iridium ditelluride (IrTe<sub>2</sub>) (#12) by rSCAN (remark: doubtful: it includes the strain energy of another functional's geometry) → formation energy from the elements -0.4 eV per atom
Al4Hf3C6 (R-3m), neutral Hf vacancy (site 2 of 2), 52-atom cell, from the pure elements by PBEsol → E<sub>form</sub> 9.8 eV
elemental silver (Ag), (001) facet, film 10.1 angstroms in thickness by vdW-DF → work function 4.1 eV [experimental value: work function = 4.64 eV (fcc, single crystal, (001) face)]
TiSnSe<sub>4</sub> (#156) by HSE06 → theoretical width of the largest electronic gap close to E<sub>F</sub> 0.494 eV, theoretical gap between the highest occupied and lowest unoccupied levels 0.494 eV